DFT results

Compound	System	Functional	Number of gauche bonds in the tails [per cell]	Mean number of bonds to the surface [per molecule]	Mean bond length from the molecule's O to the surface's Cu [Å]
pristine Cu(111)	ordered monolayer of the sulfonic acid C12H26O3S (R-SO3H → RSO3* + ½ H2, R = dodecyl), Γ = 5.21 molecules nm⁻², 2/cell	rev-vdW-DF2	0	2.5	2.09